{"formula": "LaAuO2", "sg": "P63/mmc", "xc": "r²SCAN", "energy above hull [meV/atom]": 62, "cohesive energy [eV/atom]": 5.63, "density [g/cm³]": 7.88, "formation energy with spin-orbit coupling [eV/atom]": -2.362}
{"formula": "Na₄Al₃Ge₃O₁₂Cl", "sg": "P-43n, no. 218", "xc": "r²SCAN", "mean Bader basin volume (Na) [Å³]": 9.6, "mean Bader basin volume (Al) [Å³]": 3.6, "mean Bader basin volume (Ge) [Å³]": 8.0, "mean Bader basin volume (O) [Å³]": 19.6, "mean Bader basin volume (Cl) [Å³]": 45.7}